First-principles data

* Sr2SbF (P42/mmc): r2SCAN meta-GGA total magnetic moment per atom 0.0 μB/atom